{"formula": "180° domain wall of (010) orientation in Hf₀.₉₄₄Ce₀.₀₅₆O₂ in its polar orthorhombic Pca2_1 structure", "case": "tetragonal pattern uninterrupted at the wall, in-register polar layers, 216-site random-alloy model, one configuration only", "xc": "r²SCAN on r²SCAN+rVV10 geometries", "remark": "not checked against measurements", "wall energy [mJ/m²]": 363, "mean barrier for the wall to move one step, held flat (with oxygen staying in its cation tetrahedron) [mJ/m²]": 73}
{"formula": "oxidative attack of aqueous H₂O₂, together with HCl, on the Ge–Si bond of the SiGe model cluster Ge(SiH₃)(OH)₂-SiH₃", "case": "3 further explicit waters, etchant at 1 mol/L, its parts already together, an alternative to the lowest path found, multistep oxidation", "xc": "PBE0-D3(BJ)/SMD//B3LYP-D4", "remark": "this method missed its lab check; ωB97M-V's barriers for Ge and SiGe are far above those from measured etch rates", "Gibbs energy barrier at 25 °C (largest rise from the reactants or any minimum reached first) [kJ/mol]": 87.2}